First-principles data

Formula & Space group & Case & Theory & Remark & Result \\
\hline
amorphous In-Ga-O with In:Ga = 2:1 & - & In atom (bonded to 6 O; 3.81 Å from the defect) at interstitial H (charge -1; as H on metal; nearest metals In at 1.8 Å, In at 2.0 Å, Ga at 2.4 Å, Ga at 3.3 Å and Ga at 3.6 Å) & DFT (r2SCAN) & not checked against measurements; a learned potential made the glass; usually not the lowest form at this charge; without the cell's charged background, about 0.2 eV higher per unit of positive charge; with the core hole its sign may differ & initial-state In 1s core-level binding energy shift relative to the In average in the defect-free film -0.36 eV; In 1s binding energy shift in the initial-state approximation, relative to the same atom without the defect -0.40 eV \\
the reaction SiHCl3* → SiCl3* + H* on Si-terminated NiSi2(111) precovered with 1.7 PF3 per nm² & - & 1.15 nm² cell & RPBE//rev-vdW-DF2 & the reactant is unbound in this method, so this means little & reaction barrier measured from the adsorbed reactant 0.58 eV \\
the reaction MoO2Br* → MoO2* + Br* on Si-terminated Mo5Si3(110) & - & - & rev-vdW-DF2 & this method puts whole depositions too far uphill & reaction energy at infinite separation of the adsorbed species 0.05 eV \\
amorphous In-Ga-O with In:Ga = 1:5 & - & Ga atom (neighbours O at 1.84, 1.85, 1.86 and 1.88 Å; nearest metal Ga at 3.16 Å; 2.27 Å from the defect) at an O vacancy (charge +2; the missing O was bonded to 1 In and 2 Ga; nearest metals Ga at 1.9 Å, In at 2.2 Å, Ga at 2.3 Å, Ga at 3.2 Å and Ga at 3.3 Å) & r2SCAN ΔSCF & not checked against measurements; a learned potential made the glass; without the cell's charged background, about 0.2 eV higher per unit of positive charge & core-electron binding energy shift ΔCEBE of Ga 2p from the Ga mean in the defect-free film 0.61 eV \\
amorphous Ga-Zn-O with Ga:Zn = 5:1 & - & Ga atom (with a share of the trapped electrons; neighbours O at 1.87, 1.88 and 1.93 Å; nearest metal Ga at 2.40 Å; 1.57 Å from the defect) at an O vacancy (charge 0; the missing O was bonded to 3 Ga; nearest metals Ga at 1.4 Å, Ga at 1.6 Å, Ga at 2.6 Å, Ga at 3.3 Å and Ga at 3.3 Å) & HSE06 on r2SCAN geometries & such values missed their lab check; a learned potential made the glass; includes a lasting rearrangement of the glass & C_Q(⁷¹Ga) -28.1 MHz; asymmetry parameter η of the electric field gradient tensor 0.70 \\
fully dehydroxylated α-quartz SiO2(0001) face with surface siloxane bridges & - & C atom (in C3H8N; bonded to 3 H and N) of the adsorbed product of the step Hf(NEtMe)4 → Hf(NEtMe)3* + NEtMe*, coverage 0.70 per nm² & r2SCAN+rVV10 & the product may have lower forms & smallest bonded C–H distance 1.07 Å; longest C–H bond length 1.09 Å; C–N bond length 1.50 Å; perpendicular height above the outermost heavy atom of the adsorbate-free substrate 1.3 Å \\
4H-silicon carbide & - & titanium replacing silicon adjacent to interstitial hydrogen, 4H polytype, charge 0, spin 1/2, on the quasi-cubic site of Si, about Cs symmetry, nucleus: Ti with 1 H at 1.78 Å and 5 C at 1.98 to 2.55 Å, part of the defect and with the most spin & hybrid DFT (HSE06) & this charge is never the stable one & Voronoi spin population of the atom 0.759 electrons; Ns↑ − Ns↓ in the atom's PAW sphere 0.006 electrons; p contribution to the site's PAW-sphere spin magnetisation 0.004 electrons; d contribution to the site's PAW-sphere spin magnetisation 0.724 electrons \\
diamond cubic silicon & - & substitutional bismuth impurity adjacent to interstitial silicon, net spin 1 μB at charge +2 and 0 μB at charge +1, in a metastable form at charge +2 & HISS & one charge is never the lowest (negative U); the pair isn't bound at some charges; such values missed their lab check & Eem^vert (e⁻ capture, initial q = +2) 0.72 eV; vertical photoionisation energy for hole release from charge state +2 0.70 eV \\
amorphous Ga-Zn-O with Ga:Zn = 2:1 & - & Ga atom (bonded to 4 O; 3.51 Å from the defect) at an O vacancy holding two H (charge 0; as two H on metals; the missing O was bonded to 2 Ga and 2 Zn; nearest metals Zn at 1.7 Å, Ga at 2.0 Å, Ga at 2.2 Å, Zn at 2.4 Å and Zn at 3.5 Å) & DFT (r2SCAN) & not checked against measurements; a learned potential made the glass; with the core hole its sign may differ & initial-state Ga 1s core-level binding energy shift relative to the Ga average in the defect-free film 0.22 eV; Ga 1s binding energy shift in the initial-state approximation, relative to the same atom without the defect -0.09 eV \\
reaction iPr-amd* → CH3CH(CH3)NC(CH3)NC(CH3)CH3* + H* on Al-terminated Ni2Al3(10-11) & - & iPr-amd: N,N'-diisopropylacetamidinate & harmonic transition-state theory on rev-vdW-DF2 & this method missed its lab check on barriers & log10(kf/s⁻¹) at 200 °C 2.4; log10(kf/s⁻¹) at 300 °C 4.0; log10(kf/s⁻¹) at 400 °C 5.1; base-10 logarithm of the per-site reverse rate constant in s⁻¹ at 300 °C and unit coverages 1.8 \\
Mo-Al compound Mo3Al & Pm-3n & vacancy-assisted sodium migration, on Mo's site, paired with a vacancy of Mo & optB86b-vdW on r2SCAN geometries & not checked against measurements; an upper bound; activation energies built on it missed their lab check & migration energy along [010] 3.83 eV; Em (3D), upper bound 4.41 eV; highest transition-state energy among the impurity hops, referenced to the ground-state impurity–vacancy complex 2.07 eV \\
ordered Ga0.25Al0.75P & P-43m & interstitial tantalum, an ordered alloy, in the growth that favours it most, with chemical potentials relative to the elements of -1 eV for Ta & r2SCAN with HSE06 band edges & a lower state may be missing; not checked against measurements & formation energy at the VBM for charge state +2 2.21 eV; formation energy at the VBM for charge state +1 3.26 eV; formation energy at the VBM for charge state 0 5.04 eV; formation energy at the VBM for charge state -1 7.32 eV; ΔHf (EF = E_VBM + Eg/2) 4.42 eV \\
B1 magnesia & - & boron replacing magnesium adjacent to titanium replacing magnesium, charge -1, spin 1, about Cs symmetry, nucleus: O with 1 B at 1.35 Å, 4 Mg at 2.02 to 2.26 Å and 1 Ti at 2.28 Å, 2.28 Å from the atom with the most spin & hybrid DFT (HSE06) & - & isotropic ¹⁷O hyperfine constant A_iso -9.99 MHz; anisotropic part b of the ¹⁷O hyperfine interaction (A∥ = a_iso + 2b) 3.01 MHz; ¹⁷O quadrupole coupling constant 0.81 MHz; ηQ 0.10; Voronoi spin population of the atom 0.055 electrons; Ns↑ − Ns↓ in the atom's PAW sphere 0.002 electrons \\
ordered Hf0.5Zr0.5O2 & Pc & carbon replacing oxygen adjacent to tungsten replacing hafnium, polar orthorhombic phase, Hf and Zr in alternate (001) planes, charge -1, spin 1/2, on the O site with 1 Hf and 2 Zr at a mean 2.11 Å, about C1 symmetry, nucleus: Zr with 6 O at 2.10 to 2.28 Å and 1 C at 2.15 Å, 3.53 Å from the atom with the most spin & r2SCAN on HSE06 geometries & hardly checked against measurements for such a metal; the isotropic part is numerically unsure by about 3 MHz; the isotropic part lacks core polarization; in a test radical the isotropic part was over 25% off the all-electron value & isotropic ⁹¹Zr HFCC 7.16 MHz \\
surface reaction Si3H8* → SiH3SiH2SiH2* + H* on CsCl-type RuSi (110), Ru/Si-terminated, carrying 12.3 O per nm² beforehand & - & 0.97 nm² cell & harmonic transition-state theory on optB88-vdW//rev-vdW-DF2 & the same calculation in rev-vdW-DF2 missed its lab check on clean surfaces' barriers; the layer has a lower arrangement that the search missed; the surface itself rearranges; counts from the reactant's rearranged layer; the search may have missed a lower arrangement of the layer; may include a further rebuilding of the surface; any barrier to entering the layer is left out & log₁₀ of the reaction probability per gas-surface collision at 300 °C, without blocking by the layer -5.6 \\
reaction Hf(HN(CH3)2)(N(CH3)2)3(NH)* → Hf(N(CH3)2)3(NH)* + HN(CH3)2* on Hf/N-terminated HfN(100) & - & - & harmonic transition-state theory on r2SCAN+rVV10//rev-vdW-DF2 & the same calculation in rev-vdW-DF2 missed its lab check on barriers; no saddle was found on the path & log10(kf/s⁻¹) at 200 °C 6.3; log10(kf/s⁻¹) at 300 °C 7.7; log10(kf/s⁻¹) at 400 °C 8.6; base-10 logarithm of the per-site reverse rate constant in s⁻¹ at 300 °C and unit coverages 1.3 \\
gaseous Cu(nacnac)(OH2) & - & name: aqua(N,N'-dimethyl-2,4-pentanediiminato)copper & PBE0-D3(BJ)//ωB97X-D3(BJ) & not checked against measurements & ionization energy without geometry relaxation 6.17 eV \\
amorphous In-Ga-Zn-O (In:Ga:Zn = 10:1:1) & - & In atom (bonded to 6 O; 2.72 Å from the defect) at interstitial H (charge -1; as a hydroxyl; nearest metals In at 2.4 Å, In at 2.7 Å, In at 2.8 Å, Ga at 2.9 Å and In at 3.4 Å) & DFT (r2SCAN) & such values missed their lab check, which had only other elements; a learned potential made the glass; the structure isn't a minimum in HSE06; it may ionize in a larger cell; metals trap two of the electrons, and in HSE06 such forms are almost never as stable as charge +1; includes a lasting rearrangement of the glass & C_Q (e²qQ/h) of ¹¹⁵In -229 MHz; asymmetry parameter η of the electric field gradient tensor 0.43 \\
ordered Mg0.75Cd0.25Te & P-43m & platinum replacing cadmium, an ordered alloy, with the pure elements as reservoirs & rev-vdW-DF2 with HSE06 band edges & not checked against measurements & ΔHf (EF = E_VBM + Eg/2) 2.44 eV; defect charge state q (EF at midgap) 0.00 e \\
decomposition of SiH3CH3* to SiH2CH3* + H* over silicon-terminated tetragonal MoSi2(112) with preadsorbed iodine (5.6 atoms/nm²) & - & 1.24 nm² cell & rev-vdW-DF2 & this method missed its lab check on clean surfaces' barriers; the layer rearranges into a higher form than its reference, and a lower one may exist; the surface itself rearranges; the barrier may be far too high, as the path may not begin at the reactant's lowest pose; the search may have missed a lower arrangement of the layer & transition-state energy relative to the separately adsorbed products 0.93 eV \\
amorphous Ga-Zn-O with Ga:Zn = 1:5 & - & Zn atom (bonded to 5 O; to 4 O without the defect; 2.74 Å from the defect) at interstitial H (charge -1; as a hydroxyl; nearest metals Zn at 2.5 Å, Zn at 2.6 Å, Zn at 2.7 Å, Zn at 2.8 Å and Zn at 2.9 Å) & LAK on r2SCAN geometries & such values missed their lab check; a learned potential made the glass; metals trap two of the electrons, and in HSE06 such forms are almost never as stable as charge +1; includes a lasting rearrangement of the glass & C_Q(⁶⁷Zn) 22.2 MHz \\
pristine Ru(0001) & - & gain peak (mostly the C-O stretch of CO bonded to W; the higher in wavenumber of 2 such) in the infrared difference spectrum (after less before, reacting groups only, field normal to the surface, 20 cm-1 line width) of the step W(CO)6 → W(CO)5* + CO*, 1.0 nm² cell & r2SCAN+rVV10 & not checked against measurements; the product may have lower forms & increase in infrared intensity per cell (equivalent single line of the same height) 700 km/mol \\
wurtzite GaN & P63mc & Mn on Ga's site next to interstitial Be, charge +2, spin 2, about Cs symmetry, nucleus: Ga with 4 N at 1.93 to 1.97 Å, 3.2 Å from the atom with the most spin, mean of 2 alike & r2SCAN on HSE06 geometries & - & ⁶⁹Ga nuclear quadrupole coupling eQV_zz/h 8.20 MHz; Voronoi spin population of the atom 0.011 electrons \\
Ge–O bond cleavage in GeH3-OH via acid hydrolysis with H3O⁺ in water & - & 3 further explicit waters, etchant at 1 mol/L, associative path & LC-ωPBE-D3(BJ)/SMD//B3LYP-D4 & this method missed its lab check & complexation free energy at 25 °C (reactant complex minus separated reactants) 22.3 kJ/mol; Gibbs free energy of the first transition state (Ge-O bond formation and H transfer) relative to the separated reactants at 25 °C 33.6 kJ/mol; G(adduct intermediate) − G(separated reactants) at 25 °C 29.8 kJ/mol; Gibbs free energy of TS2 (Ge–O bond cleavage with H transfer) relative to the separated reactants at 25 °C 36.2 kJ/mol; ΔG of the product complex vs. separated reactants (25 °C) 22.6 kJ/mol \\
hydroxylated α-Al2O3(1-102), with 4.1 terminal OH and 4.1 bridging OH per nm² & - & O atom (bonded to C, and to Al of the surface; accepting an H bond from O) of intact adsorbed acetic acid, coverage 0.82 per nm² & r2SCAN on r2SCAN+rVV10 geometries & a bond of the surface opens & ground-state Bader charge of O -1.39 e; Bader charge of O with the core hole (hole charge included) -0.78 e; number of electrons gained by the adsorbate on core-hole formation from Bader analysis, which overestimates the charge transfer 0.26 \\
bare Cu(111) & - & reaction GeH4 → GeH3* + H* (dissociative adsorption), 0.88 nm² cell & RPBE//r2SCAN+rVV10 & not checked against measurements & E_ads of the unreacted molecule (negative = bound) 0.40 eV; energy of reaction, from isolated reactants to product -0.07 eV \\
a free-standing (101) film of 6 cation layers cut from anatase (I41/amd) TiO2 & - & 2×1 cell, bare, doped with 1 Al for Ti and 1 F for O per 39 Å² cell, dopants in the outermost cation layer & LDA on r2SCAN+rVV10 geometries & not checked against measurements & solution energy (taking up corundum and HF and giving off rutile TiO2 and H2O) -0.525 eV per Al; doping-induced change in the vacuum level difference (dopant-side surface minus opposite surface) 0.07 eV \\
monoclinic (P21/c) ZrO2 with Er on 6.25% of the cation sites and compensating vacancies on 1.56% of the O sites & - & clamped to the polar phase's (001) plane at -2% biaxial strain, in its own lowest orientation, one quasi-random Zr30Er2O63 cell & HSE06 on r2SCAN+rVV10 geometries & not checked against measurements; 4f levels left out & shift of the highest occupied level from its position in the polar Pca2_1 film, using anion alignment -0.14 eV; conduction-band-minimum shift from the polar Pca21 film's value, anion-aligned 0.17 eV \\
gaseous SnFI3 & - & name: fluorotriiodotin & binary-encounter-Bethe (BEB) theory on G0W0 levels//ωB97X-D3(BJ) & this method missed its lab check & total electron-impact ionization cross section at the peak 20.0 Å² \\
the reaction Rh(acac)(cod)* → Rh(cyclo[CH2CH2CHCHCH2CHCHCH])(acac)* + H* on Rh(111) precovered with 11.4 Al per nm² & - & 1.57 nm² cell, acac: acetylacetonate, cod: 1,5-cyclooctadiene & rev-vdW-DF2 & this method missed its lab check on clean surfaces' barriers; the layer has a lower arrangement that the search missed; the search may have missed a lower arrangement of the layer; it binds differently on the clean surface & transition-state destabilisation relative to the clean surface, both energies referenced to the gas (positive = less stable) -0.78 eV \\
cubic yttria & Ia-3 & antimony replacing yttrium, charge -3, spin 1/2, on the Y site with 6 O at a mean 2.28 Å, about C2 symmetry, nucleus: Y with 6 O at 2.19 to 2.35 Å, 5.85 Å from the atom with the most spin, mean of 2 alike & hybrid DFT (HSE06) & this charge is never the stable one; the isotropic part lacks core polarization & A_iso(⁸⁹Y) -4.06 MHz; Y-89 axial HFCC b (A∥ = a_iso + 2b) -0.20 MHz \\
the reactant complex of the gas-phase protolysis In(CH3)3 + (CH3)3CNH2 → In((CH3)3CNH)(CH3)2 + CH4 & - & singlet & ωB97X-D3(BJ) & - & S_rel (298 K, 1 bar, separated reactants as zero) -174.7 J/(mol K); Hirshfeld charge of the first reactant fragment -0.26 e \\